PET-OMat-S (machine-learned potential) predicts that Co₃Fe (C2/m, No. 12) has a G_H of 75.50 GPa, an E_VRH of 198.1 GPa, a ν_VRH of 0.312, a polycrystalline longitudinal elastic wave velocity v_l of 5.630 km s⁻¹, a S-wave velocity of the polycrystalline material of 2.943 km s⁻¹ and a Debye characteristic temperature from elastic data of 439.7 K.

PET-OMat-S (machine-learned potential) gives CrO₆W (P2₁, No. 4) a G_H of 51.53 GPa, an E_VRH of 127.4 GPa, a ν_VRH of 0.236, a polycrystalline longitudinal elastic wave velocity v_l of 5.397 km s⁻¹, a S-wave velocity of the polycrystalline material of 3.172 km s⁻¹ and a Debye characteristic temperature from elastic data of 440.2 K.

GFN1-xTB (tight binding) gives ordered Si₀.₅Sn₀.₅ (F4̄3m, No. 216) a B_0 of 64 GPa.

SevenNet-l3i5 (machine-learned potential) predicts that As₃BiCu₄S₄ (Pm, No. 6) (biaxial ε_∥ = +1.6%, (001) plane) has a volume of 21.2 Å³/atom.

PBE gives BiSbTl₂ (P4̄m2, No. 115) an average DOS within approximately ±0.2 eV of the Fermi level of 0.224 states/eV per atom and an average band velocity magnitude at E_F of 5.355 10⁵ m/s.

r2SCAN predicts that Br₄GeMg₄ (P4̄3m, No. 215) (remark: doubtful: it includes the strain energy of another functional's geometry) has a formation energy of -0.91 eV atom⁻¹.

PBEsol gives LiI (Fm-3m) (-3% biaxial strain in the (001) plane) a lowest optical-branch frequency at the BZ center (negative for an imaginary mode) of 108.3 1/cm, a direction-averaged optical dielectric constant of 4.472, a directionally averaged long-wavelength refractive index of 2.115 and a birefringence n_∥ − n_⊥ relative to the optic axis of 0.009. Measurements on unstrained LiI (Fm-3m) find an electronic permittivity of 3.8 and a refractive index of 1.96 (298 K, Eu-activated).

rSCAN predicts that LuTl₃ (Pm3̄m, No. 221) has an average band velocity magnitude at E_F of 7.496 10⁵ m/s.